Computed values

## niobium nitride (NbN) (P-6m2), Cd diffusing by the vacancy mechanism, substitutional on the Nb site, paired with a Nb vacancy, chemical potentials limited by the elemental phases or spontaneous vacancy formation, competing compounds neglected
RPBE on r2SCAN geometries results
remark: the same calculation in r2SCAN missed its lab check; diffusion in real samples may be far faster
Nb-rich activation energy for diffusion via equilibrium vacancies: 5.45 eV
N-rich activation energy for diffusion via equilibrium vacancies: 3.54 eV

## trimolybdenum silicide (Mo3Si) (Pm-3n), Pt diffusing by the vacancy mechanism, substitutional on the Mo site, paired with a Mo vacancy, chemical potentials limited by the elemental phases or spontaneous vacancy formation, competing compounds neglected
PBEsol on r2SCAN geometries results
remark: the same calculation in r2SCAN missed its lab check; an upper bound; diffusion in real samples may be far faster
Mo-rich activation energy for diffusion via equilibrium vacancies: 4.11 eV
Si-rich activation energy for diffusion via equilibrium vacancies: 3.61 eV

## titanium monosilicide (TiSi) (Pnma), Sn diffusing by the vacancy mechanism, on the Si site, paired with a V_Si, axes b < c < a, rich limits from the pure elements or spontaneous vacancy formation, competing phases ignored
PBEsol on r2SCAN geometries results
remark: the same calculation in r2SCAN missed its lab check; diffusion in real samples may be far faster
Ti-rich activation energy for diffusion via equilibrium vacancies: 4.22 eV
Si-rich activation energy for diffusion via equilibrium vacancies: 5.93 eV

## niobium disilicide (NbSi2) (P6222), Hf diffusing by the vacancy mechanism, substitutional on the Nb site, paired with a Nb vacancy, chemical potentials limited by the elemental phases or spontaneous vacancy formation, competing compounds neglected
optB86b-vdW on r2SCAN geometries results
remark: the same calculation in r2SCAN missed its lab check; an upper bound; diffusion in real samples may be far faster
Nb-rich activation energy for diffusion via equilibrium vacancies: 8.28 eV
Si-rich activation energy for diffusion via equilibrium vacancies: 6.68 eV

## AlSc (Pm-3m), Ge diffusing by the vacancy mechanism, Ge_Sc + V_Sc start, lowest-energy pair with Ge on the Al site, rich limits from the elemental phases or spontaneous vacancy formation, competing phases ignored
PBEsol on r2SCAN geometries results
remark: the same calculation in r2SCAN missed its lab check; an upper bound; diffusion in real samples may be far faster
Sc-rich activation energy for diffusion via equilibrium vacancies: 2.02 eV
Al-rich activation energy for diffusion via equilibrium vacancies: 1.09 eV

## divanadium nitride (V2N) (P-31m), Mo diffusing by the vacancy mechanism, substitutional on the V site, paired with a V vacancy, chemical potentials limited by the elemental phases or spontaneous vacancy formation, competing compounds neglected
r²SCAN results
remark: this method missed its lab check; a lower path may be missing; diffusion in real samples may be far faster
V-rich activation energy for diffusion via equilibrium vacancies: 5.25 eV
N-rich activation energy for diffusion via equilibrium vacancies: 3.61 eV

## cobalt disilicide (CoSi2) (Fm-3m), Y diffusing by the vacancy mechanism, substitutional on the Co site, paired with a Co vacancy, chemical potentials limited by the elemental phases or spontaneous vacancy formation, competing compounds neglected
optB86b-vdW on r2SCAN geometries results
remark: the same calculation in r2SCAN missed its lab check; diffusion in real samples may be far faster
Co-rich activation energy for diffusion via equilibrium vacancies: 3.13 eV
Si-rich activation energy for diffusion via equilibrium vacancies: 1.79 eV

## Hf (P63/mmc), Re migration by the vacancy mechanism, on Hf's site, paired with a vacancy of Hf
PBEsol on r2SCAN geometries results
remark: the same calculation in r2SCAN missed its lab check on differences between solutes
activation energy of diffusion with equilibrium vacancies: 3.11 eV
extrinsic diffusion activation energy (fixed vacancy concentration): 0.76 eV

## AlOs (Pm-3m), Sb diffusing by the vacancy mechanism, substitutional on the Al site, paired with an Al vacancy, chemical potentials limited by the elemental phases or spontaneous vacancy formation, competing compounds neglected
optB86b-vdW on r2SCAN geometries results
remark: the same calculation in r2SCAN missed its lab check; an upper bound; diffusion in real samples may be far faster
Os-rich activation energy for diffusion via equilibrium vacancies: 5.54 eV
Al-rich activation energy for diffusion via equilibrium vacancies: 6.27 eV

## ruthenium aluminide (RuAl) (Pm-3m), Re diffusing by the vacancy mechanism, substitutional on the Al site, paired with an Al vacancy, chemical potentials limited by the elemental phases or spontaneous vacancy formation, competing compounds neglected
RPBE on r2SCAN geometries results
remark: the same calculation in r2SCAN missed its lab check; the vacancy wasn't relaxed in its final electronic state; diffusion in real samples may be far faster
Ru-rich activation energy for diffusion via equilibrium vacancies: 6.46 eV
Al-rich activation energy for diffusion via equilibrium vacancies: 7.73 eV

## AlTi2N (P63/mmc), Mg diffusing by the vacancy mechanism, Al-site substitutional–vacancy pair, vacancy also on the Al site
optB86b-vdW on r2SCAN geometries results
remark: the same calculation in r2SCAN missed its lab check; diffusion in real samples may be far faster
E_a for diffusion, equilibrium c_v, vs. bulk Al: 3.92 eV

## RhAl (Pm-3m), Cu migration by the vacancy mechanism, on Rh's site, paired with a vacancy of Rh, rich limits set by the pure elements or spontaneous vacancies, ignoring other compounds
PBEsol on r2SCAN geometries results
remark: the same calculation in r2SCAN missed its lab check; an upper bound; diffusion in real samples may be far faster
Rh-rich activation energy for diffusion via equilibrium vacancies: 5.33 eV
Al-rich activation energy for diffusion via equilibrium vacancies: 3.39 eV

## dimolybdenum carbide (Mo2C) (Pbcn), Os diffusing by the vacancy mechanism, on the Mo site, paired with a V_Mo, axes a < c < b, rich limits from the pure elements or spontaneous vacancy formation, competing phases ignored
PBEsol on r2SCAN geometries results
remark: the same calculation in r2SCAN missed its lab check; diffusion in real samples may be far faster
Mo-rich activation energy for diffusion via equilibrium vacancies: 5.42 eV
C-rich activation energy for diffusion via equilibrium vacancies: 5.12 eV

## molybdenum (Mo) (Im-3m), K diffusing by the vacancy mechanism, Mo-site substitutional–vacancy pair, vacancy also on the Mo site
r²SCAN results
remark: this method missed its lab check on differences between solutes
activation energy of diffusion with equilibrium vacancies: 3.91 eV
extrinsic diffusion activation energy (fixed vacancy concentration): 0.80 eV

## vanadium nitride (VN) (P-6m2), Mn diffusing by the vacancy mechanism, substitutional on the V site, paired with a V vacancy, chemical potentials limited by the elemental phases or spontaneous vacancy formation, competing compounds neglected
r²SCAN results
remark: this method missed its lab check; diffusion in real samples may be far faster
V-rich activation energy for diffusion via equilibrium vacancies: 6.77 eV
N-rich activation energy for diffusion via equilibrium vacancies: 4.07 eV